Computed values

Crystal & Symmetry & Case & Theory & Remark & Result \\
\hline
Sr₂B₂O₅ & #14 & electrons as charge carriers & HSE06 + spin-orbit coupling & - & Seebeck coefficient at 300 K (doping 1e+18 per cm³) -404 μV/K; Seebeck coefficient at 300 K (doping 1e+19 per cm³) -213 μV/K; Seebeck coefficient at 300 K (doping 1e+20 per cm³) -68 μV/K \\
TiAg₂TeO₆ & #146 & electrons as charge carriers & r²SCAN + spin-orbit coupling & - & Seebeck coefficient at 300 K (doping 1e+18 per cm³) -412 μV/K; Seebeck coefficient at 300 K (doping 1e+19 per cm³) -222 μV/K; Seebeck coefficient at 300 K (doping 1e+20 per cm³) -83 μV/K; Seebeck coefficient at 300 K (doping 1e+21 per cm³) -23 μV/K \\
ErAlGe & Cmcm & electrons & r²SCAN + spin-orbit coupling & The undoped crystal's own electrons and holes change the coefficient by 10 μV/K or more up to 10²¹ per cm³ at 300 K, up to 10²¹ at 600 K and up to 10²¹ at 900 K, and the second set's often at heavier doping and lower temperature too. Those values, of which some even have their sign reversed, hang on the overlap, and on giving electrons and holes the same relaxation time. r2SCAN can close a real gap & Seebeck coefficient at 300 K (doping 1e+18 per cm³) 7 μV/K; Seebeck coefficient at 300 K (doping 1e+19 per cm³) 7 μV/K; Seebeck coefficient at 300 K (doping 1e+20 per cm³) 7 μV/K; Seebeck coefficient at 300 K (doping 1e+21 per cm³) 5 μV/K \\
Hf₂N₂Se & #194 & electrons as charge carriers & r²SCAN + spin-orbit coupling & The undoped crystal's own electrons and holes change the coefficient by 10 μV/K or more up to 10¹⁸ per cm³ at 900 K, and the second set's often at heavier doping and lower temperature too. Those values hang on the gap, and on giving electrons and holes the same relaxation time. r2SCAN usually makes a gap too narrow. HSE06 gives these bands a gap of 1.42 eV & Seebeck coefficient at 300 K (doping 1e+18 per cm³) -455 μV/K; Seebeck coefficient at 300 K (doping 1e+19 per cm³) -261 μV/K; Seebeck coefficient at 300 K (doping 1e+20 per cm³) -98 μV/K; Seebeck coefficient at 300 K (doping 1e+21 per cm³) -24 μV/K \\
clinopyroxene ZnSiO₃ & - & electrons as charge carriers & r²SCAN + spin-orbit coupling & - & Seebeck coefficient at 300 K (doping 1e+18 per cm³) -384 μV/K; Seebeck coefficient at 300 K (doping 1e+19 per cm³) -195 μV/K; Seebeck coefficient at 300 K (doping 1e+20 per cm³) -59 μV/K \\
Cu₂SiSeS₂ & #44 & hole carriers & HSE06 + spin-orbit coupling & - & Seebeck coefficient at 300 K (doping 1e+18 per cm³) 567 μV/K; Seebeck coefficient at 300 K (doping 1e+19 per cm³) 369 μV/K; Seebeck coefficient at 300 K (doping 1e+20 per cm³) 173 μV/K; Seebeck coefficient at 300 K (doping 1e+21 per cm³) 30 μV/K \\
BaLa2Ti3O10 & Cmcm & electrons & HSE06 + spin-orbit coupling & - & Seebeck coefficient at 300 K (doping 1e+18 per cm³) -474 μV/K; Seebeck coefficient at 300 K (doping 1e+19 per cm³) -276 μV/K; Seebeck coefficient at 300 K (doping 1e+20 per cm³) -88 μV/K \\
SrMgH4 & Cmc21 & electrons & HSE06 + spin-orbit coupling & - & Seebeck coefficient at 300 K (doping 1e+18 per cm³) -546 μV/K; Seebeck coefficient at 300 K (doping 1e+19 per cm³) -351 μV/K; Seebeck coefficient at 300 K (doping 1e+20 per cm³) -176 μV/K; Seebeck coefficient at 300 K (doping 1e+21 per cm³) -62 μV/K \\
orthorhombic TaAgO₃ & #63 & hole carriers & r²SCAN + spin-orbit coupling & - & Seebeck coefficient at 300 K (doping 1e+18 per cm³) 640 μV/K; Seebeck coefficient at 300 K (doping 1e+19 per cm³) 445 μV/K; Seebeck coefficient at 300 K (doping 1e+20 per cm³) 273 μV/K; Seebeck coefficient at 300 K (doping 1e+21 per cm³) 162 μV/K \\
GeBr₂F₁₀ & #14 & hole carriers & HSE06 + spin-orbit coupling & The holes are so heavy that they may hop rather than move in bands, which the calculation assumes & Seebeck coefficient at 300 K (doping 1e+18 per cm³) 774 μV/K; Seebeck coefficient at 300 K (doping 1e+19 per cm³) 576 μV/K; Seebeck coefficient at 300 K (doping 1e+20 per cm³) 378 μV/K; Seebeck coefficient at 300 K (doping 1e+21 per cm³) 186 μV/K \\
CsZn2(BO3)Cl2 & R32 & electrons & HSE06 + spin-orbit coupling & - & Seebeck coefficient at 300 K (doping 1e+18 per cm³) -398 μV/K; Seebeck coefficient at 300 K (doping 1e+19 per cm³) -208 μV/K; Seebeck coefficient at 300 K (doping 1e+20 per cm³) -66 μV/K \\
KAsOF₄ & #14 & electrons as charge carriers & r²SCAN + spin-orbit coupling & - & Seebeck coefficient at 300 K (doping 1e+18 per cm³) -471 μV/K; Seebeck coefficient at 300 K (doping 1e+19 per cm³) -277 μV/K; Seebeck coefficient at 300 K (doping 1e+20 per cm³) -110 μV/K; Seebeck coefficient at 300 K (doping 1e+21 per cm³) -25 μV/K \\
pyrochlore Ti₂Lu₂O₇ & - & hole carriers & HSE06 + spin-orbit coupling & - & Seebeck coefficient at 300 K (doping 1e+18 per cm³) 692 μV/K; Seebeck coefficient at 300 K (doping 1e+19 per cm³) 494 μV/K; Seebeck coefficient at 300 K (doping 1e+20 per cm³) 298 μV/K; Seebeck coefficient at 300 K (doping 1e+21 per cm³) 127 μV/K \\
TlBF₄ & #62 & hole carriers & r²SCAN + spin-orbit coupling & - & Seebeck coefficient at 300 K (doping 1e+18 per cm³) 702 μV/K; Seebeck coefficient at 300 K (doping 1e+19 per cm³) 504 μV/K; Seebeck coefficient at 300 K (doping 1e+20 per cm³) 308 μV/K; Seebeck coefficient at 300 K (doping 1e+21 per cm³) 135 μV/K \\
AgO & P21/c & holes & HSE06 + spin-orbit coupling & - & Seebeck coefficient at 300 K (doping 1e+18 per cm³) 690 μV/K; Seebeck coefficient at 300 K (doping 1e+19 per cm³) 492 μV/K; Seebeck coefficient at 300 K (doping 1e+20 per cm³) 296 μV/K; Seebeck coefficient at 300 K (doping 1e+21 per cm³) 114 μV/K \\
magnesium mercury sulfide MgHgS₂ & #8 & electrons as charge carriers & HSE06 + spin-orbit coupling & - & Seebeck coefficient at 300 K (doping 1e+18 per cm³) -295 μV/K; Seebeck coefficient at 300 K (doping 1e+19 per cm³) -122 μV/K; Seebeck coefficient at 300 K (doping 1e+20 per cm³) -33 μV/K \\
indium zirconium bromide In₂ZrBr₆ & #128 & hole carriers & r²SCAN + spin-orbit coupling & - & Seebeck coefficient at 300 K (doping 1e+18 per cm³) 596 μV/K; Seebeck coefficient at 300 K (doping 1e+19 per cm³) 398 μV/K; Seebeck coefficient at 300 K (doping 1e+20 per cm³) 208 μV/K; Seebeck coefficient at 300 K (doping 1e+21 per cm³) 52 μV/K \\
magnesium gallium sulfide Mg₃Ga₂S₆ & #146 & electrons as charge carriers & HSE06 + spin-orbit coupling & - & Seebeck coefficient at 300 K (doping 1e+18 per cm³) -357 μV/K; Seebeck coefficient at 300 K (doping 1e+19 per cm³) -172 μV/K; Seebeck coefficient at 300 K (doping 1e+20 per cm³) -51 μV/K \\
chalcopyrite ZnGeAs2 & I-42d & electrons & HSE06 + spin-orbit coupling & - & Seebeck coefficient at 300 K (doping 1e+18 per cm³) -152 μV/K; Seebeck coefficient at 300 K (doping 1e+19 per cm³) -77 μV/K; Seebeck coefficient at 300 K (doping 1e+20 per cm³) -84 μV/K \\
Cd3ZnTe4 & I-42m & holes & HSE06 + spin-orbit coupling & - & Seebeck coefficient at 300 K (doping 1e+18 per cm³) 463 μV/K; Seebeck coefficient at 300 K (doping 1e+19 per cm³) 269 μV/K; Seebeck coefficient at 300 K (doping 1e+20 per cm³) 105 μV/K; Seebeck coefficient at 300 K (doping 1e+21 per cm³) 29 μV/K \\
InZnGeAs₃ & #8 & electrons as charge carriers & r²SCAN + spin-orbit coupling & The undoped crystal's own electrons and holes change the coefficient by 10 μV/K or more up to 10¹⁸ per cm³ at 300 K, up to 10¹⁹ at 600 K and up to 10²⁰ at 900 K, and the second set's often at heavier doping and lower temperature too. Those values hang on the gap, and on giving electrons and holes the same relaxation time. r2SCAN usually makes a gap too narrow. HSE06 gives these bands a gap of 0.25 eV & Seebeck coefficient at 300 K (doping 1e+18 per cm³) -106 μV/K; Seebeck coefficient at 300 K (doping 1e+19 per cm³) -127 μV/K; Seebeck coefficient at 300 K (doping 1e+20 per cm³) -59 μV/K \\
CaNb₂O₁₁P₂ & #15 & hole carriers & r²SCAN + spin-orbit coupling & The holes are so heavy that they may hop rather than move in bands, which the calculation assumes & Seebeck coefficient at 300 K (doping 1e+18 per cm³) 662 μV/K; Seebeck coefficient at 300 K (doping 1e+19 per cm³) 464 μV/K; Seebeck coefficient at 300 K (doping 1e+20 per cm³) 268 μV/K; Seebeck coefficient at 300 K (doping 1e+21 per cm³) 90 μV/K \\
barium magnesium germanide BaMg₂Ge₂ & #139 & electrons as charge carriers & HSE06 + spin-orbit coupling & - & Seebeck coefficient at 300 K (doping 1e+18 per cm³) 0 μV/K; Seebeck coefficient at 300 K (doping 1e+19 per cm³) 0 μV/K; Seebeck coefficient at 300 K (doping 1e+20 per cm³) -2 μV/K; Seebeck coefficient at 300 K (doping 1e+21 per cm³) -25 μV/K \\
silver titanium fluoride Ag₃TiF₇ & #160 & hole carriers & HSE06 + spin-orbit coupling & The holes are so heavy that they may hop rather than move in bands, which the calculation assumes & Seebeck coefficient at 300 K (doping 1e+18 per cm³) 860 μV/K; Seebeck coefficient at 300 K (doping 1e+19 per cm³) 661 μV/K; Seebeck coefficient at 300 K (doping 1e+20 per cm³) 463 μV/K; Seebeck coefficient at 300 K (doping 1e+21 per cm³) 265 μV/K \\
scandium aluminum fluoride ScAl₂F₉ & #164 & hole carriers & HSE06 + spin-orbit coupling & - & Seebeck coefficient at 300 K (doping 1e+18 per cm³) 807 μV/K; Seebeck coefficient at 300 K (doping 1e+19 per cm³) 609 μV/K; Seebeck coefficient at 300 K (doping 1e+20 per cm³) 411 μV/K; Seebeck coefficient at 300 K (doping 1e+21 per cm³) 214 μV/K \\
Mg2HgCdSe4 & I-42m & holes & r²SCAN + spin-orbit coupling & - & Seebeck coefficient at 300 K (doping 1e+18 per cm³) 512 μV/K; Seebeck coefficient at 300 K (doping 1e+19 per cm³) 323 μV/K; Seebeck coefficient at 300 K (doping 1e+20 per cm³) 167 μV/K; Seebeck coefficient at 300 K (doping 1e+21 per cm³) 62 μV/K \\
monoclinic SiP₂O₇ & - & hole carriers & HSE06 + spin-orbit coupling & The holes are so heavy that they may hop rather than move in bands, which the calculation assumes & Seebeck coefficient at 300 K (doping 1e+18 per cm³) 742 μV/K; Seebeck coefficient at 300 K (doping 1e+19 per cm³) 544 μV/K; Seebeck coefficient at 300 K (doping 1e+20 per cm³) 345 μV/K; Seebeck coefficient at 300 K (doping 1e+21 per cm³) 140 μV/K \\
Li2SiO3 & Cmc21 & holes & HSE06 + spin-orbit coupling & - & Seebeck coefficient at 300 K (doping 1e+18 per cm³) 688 μV/K; Seebeck coefficient at 300 K (doping 1e+19 per cm³) 490 μV/K; Seebeck coefficient at 300 K (doping 1e+20 per cm³) 294 μV/K; Seebeck coefficient at 300 K (doping 1e+21 per cm³) 123 μV/K \\
InMg₂SbN₄ & #31 & hole carriers & r²SCAN + spin-orbit coupling & - & Seebeck coefficient at 300 K (doping 1e+18 per cm³) 586 μV/K; Seebeck coefficient at 300 K (doping 1e+19 per cm³) 391 μV/K; Seebeck coefficient at 300 K (doping 1e+20 per cm³) 219 μV/K; Seebeck coefficient at 300 K (doping 1e+21 per cm³) 111 μV/K \\
bismuth titanium oxide Bi₂Ti₄O₁₁ & #12 & electrons as charge carriers & r²SCAN + spin-orbit coupling & - & Seebeck coefficient at 300 K (doping 1e+18 per cm³) -611 μV/K; Seebeck coefficient at 300 K (doping 1e+19 per cm³) -414 μV/K; Seebeck coefficient at 300 K (doping 1e+20 per cm³) -226 μV/K; Seebeck coefficient at 300 K (doping 1e+21 per cm³) -81 μV/K \\
Na₃B₃O₈H₄ & #9 & hole carriers & HSE06 + spin-orbit coupling & The holes are so heavy that they may hop rather than move in bands, which the calculation assumes & Seebeck coefficient at 300 K (doping 1e+18 per cm³) 790 μV/K; Seebeck coefficient at 300 K (doping 1e+19 per cm³) 591 μV/K; Seebeck coefficient at 300 K (doping 1e+20 per cm³) 393 μV/K; Seebeck coefficient at 300 K (doping 1e+21 per cm³) 194 μV/K \\
calcium indium arsenide Ca₃In₂As₄ & #58 & hole carriers & HSE06 + spin-orbit coupling & - & Seebeck coefficient at 300 K (doping 1e+18 per cm³) 328 μV/K; Seebeck coefficient at 300 K (doping 1e+19 per cm³) 154 μV/K; Seebeck coefficient at 300 K (doping 1e+20 per cm³) 59 μV/K \\